Computed values

1. beta-gallium oxide, complex formed by substitutional Ca on the Ga site and substitutional Li on the Ga site, charge 0, spin 1/2, on the Ga site with 4 O at a mean 1.84 Å and the Ga site with 6 O at a mean 2.00 Å, about C1 symmetry, nucleus: O with 1 O at 1.31 Å, 1 Li at 1.92 Å and 1 Ga at 2.00 Å, 1.31 Å from the atom with the most spin: r²SCAN on HSE06 geometries CQ(¹⁷O) -14.4 MHz, site spin magnetisation (Voronoi-cell integration) 0.417 electrons
2. amorphous InGaZnO4 of low density (5.24 g/cm³), H atom (neighbours Zn at 1.68 Å (which has 3 O), Zn at 1.68 Å (3 O); nearest O at 2.87 and 2.94 Å) at an O vacancy holding one H (charge 0; as H on metal; the missing O was bonded to 1 In and 2 Zn; nearest metals Zn at 1.6 Å, Zn at 2.0 Å, In at 2.1 Å, Zn at 3.8 Å and In at 4.0 Å): HSE06 on r²SCAN geometries (remark: not checked against measurements; a learned potential made the glass; it may ionize in a larger cell; this form is never the stable one in HSE06) isotropic ¹H HFCC 99 MHz, A_min(¹H) (hyperfine principal value of smallest magnitude) 93.0 MHz, intermediate-magnitude principal value of the ¹H hyperfine tensor 94.0 MHz, largest-magnitude principal value of the ¹H hyperfine tensor 109 MHz
3. an O vacancy with Mg in place of Hf beside it near the interface of amorphous HfO2 on amorphous In2O3, 0.6 Å into the amorphous In2O3 from interface 1: hybrid DFT (HSE06) (remark: one site in one model) total spin magnetic moment (q = 0) 0.00 Bohr magnetons
4. the gas-phase ligand exchange Ga(C2H5)F2 + Zn(C2H5)2 → Ga(C2H5)2F + Zn(C2H5)F: r²SCAN-D4//ωB97X-D3(BJ) (remark: not checked against measurements) ΔH of reaction at 298 K -12.8 kJ/mol
5. non-crystalline In–Ga–Zn oxide with [In]:[Ga]:[Zn] = 4:1:1, In atom (bonded to 5 O; 2.66 Å from the defect) at interstitial H (charge -1; as a hydroxyl; nearest metals Ga at 2.4 Å, In at 2.7 Å, In at 2.7 Å, In at 2.9 Å and In at 3.1 Å): DFT (r2SCAN) (remark: not checked against measurements; a learned potential made the glass; metals trap two of the electrons, and in HSE06 such forms are almost never as stable as charge +1; includes a lasting rearrangement of the glass; without the cell's charged background, about 0.2 eV higher per unit of positive charge; with the core hole its sign may differ) ΔEB(In 1s, initial state) with respect to the pristine-film In average 0.19 eV, In 1s BE shift (initial state only, same atom, defective minus pristine) 0.05 eV
6. gaseous Mo(MeCp)(CO)2(NO), name: dicarbonyl(methylcyclopentadienyl)(nitrosyl)molybdenum: G0W0@ωB97X-D3(BJ)//ωB97X-D3(BJ) (remark: not checked against measurements) binding energy of occupied level 13, counted from the highest, with levels of like energy grouped 16.2 eV, binding energy of occupied level 14, counted from the highest, with levels of like energy grouped 17.3 eV, binding energy of occupied level 15, counted from the highest, with levels of like energy grouped 18.2 eV, binding energy of occupied level 16, counted from the highest, with levels of like energy grouped 18.4 eV, binding energy of occupied level 17, counted from the highest, with levels of like energy grouped 18.6 eV, binding energy of occupied level 18, counted from the highest, with levels of like energy grouped 20.9 eV
7. protonolysis reaction AlH(CH₃)I(g) + HI(g) → AlHI₂(g) + CH₄(g): transition-state theory with Eckart tunneling on ωB97M-V//ωB97X-D3(BJ) (remark: this method missed its lab check on rates) log10(k∞/cm³ molecule⁻¹ s⁻¹) at 100 °C -16.9, log10(k∞/cm³ molecule⁻¹ s⁻¹) at 200 °C -16.2, log10(k∞/cm³ molecule⁻¹ s⁻¹) at 300 °C -15.7, log10(k∞/cm³ molecule⁻¹ s⁻¹) at 400 °C -15.3
8. diamond cubic Si [Fd-3m], Bi on Si's site next to S on Si's site, charge 0, spin 1/2, about Cs symmetry, nucleus: Si with 1 S at 2.33 Å and 3 Si at 2.33 to 2.35 Å, with the most spin, mean of 2 alike: DD-PBE0 on HSE06 geometries (remark: probably depends on the cell's size) site spin magnetisation (Voronoi-cell integration) 0.096 electrons
9. amorphous In-Ga-Zn oxide (In:Ga:Zn = 2:1:3), H atom (of a hydroxyl; nearest O at 1.014 and 1.61 Å; its O has Zn at 2.05 Å (which has 5 O), Zn at 2.09 Å (5 O), In at 2.27 Å (6 O)) at interstitial H (charge -1; as a hydroxyl; nearest metals Zn at 2.2 Å, In at 2.4 Å, In at 2.6 Å, Zn at 2.7 Å and Zn at 2.8 Å): HSE06 on r²SCAN geometries (remark: such values missed their lab check, which had only other elements; a learned potential made the glass; it may ionize in a larger cell; metals trap two of the electrons, and in HSE06 such forms are almost never as stable as charge +1) C_Q(²H) 0.158 MHz, quadrupole asymmetry parameter η 0.09
10. zirconium [P6₃/mmc, hexagonal], decohesion between adjacent (101̄1) planes: DFT (r2SCAN) (remark: this method missed its lab check; r2SCAN probably overstates the clean faces' magnetism; leaves out plastic flow and lattice trapping) lowest mode-I Griffith critical stress intensity KG among all crack-front directions 0.63 MPa m^0.5, Griffith K_Ic for the toughest crack-front direction 0.64 MPa m^0.5
11. Ti₃AlC(001)/m-HfO₂(001)/Ti₃AlC(001) MIM structure, Ti atom (bonded to 1 C at 2.13 Å, 4 Al at 2.68 to 3.00 Å and 1 Hf at 3.19 Å; 2.9 Å from the defect's centre; in the electrode's outer plane) at F on O's site (2.7 Å into the monoclinic HfO2(001) from the electrode's outer plane) in a stack: LAK ΔSCF on r²SCAN geometries (remark: atoms' shifts narrowly missed their lab check; one small model of the interface; atoms move off their sites; the stack's own moments are left out) Ti 2p core-level shift (CLS) referenced to the same atom in the defect-free cell -0.29 eV
12. zinc-blende ZnS [F-43m], S on Zn's site, net spin 0 μB at charge 0 and 1 μB at charge -1: DFT (r2SCAN) (remark: a lower electronic state was found; the carrier changes its orbital on the way; one vibration describes it poorly; other motions may carry the capture; such barriers missed their lab check, and real ones can be far lower) Marcus barrier for hole capture in charge state -1 0.05 eV
13. Si0.5Ge0.5(100)-(2×1), with one H on each dimer atom, band of the symmetric Hf-N stretch of N bonded to two C and Hf (mixed with the rock of CH3 bonded to N; symmetric N-C stretch of CH3 bonded to N; one mode per cell) at the reacting site after the step Si-H* + Hf(NMe2)4 → Si-Hf(NMe2)3* + HNMe2, 1.2 nm² cell: r²SCAN+rVV10 (remark: one random arrangement of the alloy; the product may have lower forms) harmonic vibrational wavenumber ν̃ 539 cm^-1, ν̃_harm with H replaced by ²H 478 cm^-1
14. amorphous gallium zinc oxide with an atomic Ga:Zn ratio of 2:1, 24 Zn atoms, quenched structure 7, no defects: DFT (r2SCAN) (remark: not checked against measurements; a learned potential made the glass) one-sigma scatter of initial-state 1s BE shifts among Zn atoms 0.38 eV, min. Zn 1s ΔEB (initial state, vs. mean) -0.67 eV, ΔBE_max(Zn 1s) (initial-state approximation, referenced to the site average) 0.91 eV
15. bare RuAl(110), ordered monolayer of the thiol C18H38S (R-SH → RS* + ½ H2, R = octadecyl), 5.32 molecules per nm², 2 per cell: r²SCAN+rVV10 on rev-vdW-DF2 geometries (remark: not checked against measurements; r2SCAN+rVV10's magnetism here may be an artefact) ΔE_rxn per molecule (vs uncoated surface + gas, negative if favourable) -3.52 eV, work function Φ of the uncoated substrate 4.81 eV
16. ordered Mg₀.₂₅Zn₀.₇₅Se [P4̄3m, cubic], substitutional W on the Mg site, alloy with an ordered atomic arrangement: DFT (r2SCAN) (remark: this charge state isn't settled) nearest-neighbor W-Se distance (charge state +1) 2.49 angstrom, magnitude of the W displacement from its lattice site for defect charge +1 0.15 angstrom, nearest-neighbor W-Se distance (charge state 0) 2.54 angstrom, magnitude of the W displacement from its lattice site for defect charge 0 0.01 angstrom
17. hexagonal gallium nitride, complex formed by substitutional S on the N site and a Ga-site vacancy, charge 0, spin 1, about C1 symmetry, nucleus: Ga with 4 N at 1.93 to 1.95 Å, 1.93 Å from the atom with the most spin: hybrid DFT (HSE06) ⁶⁹Ga nuclear quadrupole coupling eQV_zz/h 9.66 MHz, η 0.59, site spin magnetisation (Voronoi-cell integration) -0.005 electrons, integrated s spin density inside the atomic PAW sphere -0.006 electrons, net p-electron spin within the atom's projector augmented-wave sphere -0.011 electrons, d-orbital spin population in the atom's PAW sphere 0.009 electrons
18. bare (110)-oriented Mo, band of the N-H stretch of NH bonded to three Mo (one mode per cell) at the reacting site after the step NH2* → NH* + H* (earlier: NH2 is adsorbed alone), 1.1 nm² per periodic cell: rev-vdW-DF2 (remark: the product may have lower forms) average length of the stretching bonds 1.028 angstrom
19. clean C54 TiSi₂(001) surface, Cl atom (bonded to Ti of the surface; one of 3 alike) of reacted PCl3 (split into P (on Si and Ti) and 3 × Cl (on Ti)), coverage = 0.64/nm2: RPBE ΔSCF on r²SCAN+rVV10 geometries (remark: its lab check passed, but had no case like this; the thin slab distorts; the surface is metastable, as it has a lower form; other products may be lower) Cl 2p3/2 core-level binding energy relative to EF (calibrated against one experimental peak) 197.87 eV
20. α-cristobalite SiO2(101) with 4.9 single silanols per nm², band of the antisymmetric C-H stretch of CH3 bonded to Si (4 modes per cell) at the reacting site after the step O-H* + SiMe3(OMe) → O-SiMe2(OMe)* + CH4, 1.6 nm² cell: rev-vdW-DF2 (remark: such values missed their lab check in r2SCAN+rVV10; the product may have lower forms) intensity-weighted average harmonic wavenumber 3019 cm^-1
21. InN [P63mc], interstitial Na at the inversion domain boundary of the type IDB* on (10-10), charge +1: DFT (r2SCAN) (remark: not checked against measurements) minimum segregation energy over the fault sites (E_seg < 0 when bound) -0.655 eV
22. amorphous gallium zinc oxide with an atomic Ga:Zn ratio of 5:1, O atom (bonded to 3 Ga and 1 Zn; 3.99 Å from the defect) at an O vacancy holding two H (charge +2; as one H on metal and a hydroxyl; the missing O was bonded to 2 Ga and 1 Zn; nearest metals Ga at 1.8 Å, Ga at 2.1 Å, Zn at 2.5 Å, Ga at 2.9 Å and Ga at 3.1 Å): LAK on r²SCAN geometries (remark: such values missed their lab check; a learned potential made the glass) ¹⁷O C_Q -2.45 MHz
23. aqueous Ga-N scission with HF as the etching species (Ga(NH₂)₂(NH₃)-NHGa(NH₂)₂(NH₃) cluster for GaN), 3 additional explicit waters, etchant concentration 1 mol/L, via initial coordination of the entering group to the metal: ωB97M-V/C-PCM//B3LYP-D4 (remark: this method missed its lab check; the metal has fewer neighbors than in many solids, so may react far more easily than its film; the metal may hold too few waters; ωB97M-V's barriers on metals are below measured ones; forms with a further bridge, which can be much lower, were left out) largest free energy barrier at 25 °C measured from the reactants or any preceding minimum 65.6 kJ/mol, per-bond log10 TST rate (rate in s⁻¹) for 1 M etchant at T = 25 °C 1.3
24. NbN [P-6m2], Ta migration by the vacancy mechanism, on Nb's site, paired with a vacancy of Nb: RPBE on r²SCAN geometries (remark: not checked against measurements) impurity–vacancy binding energy (positive if attractive) 0.01 eV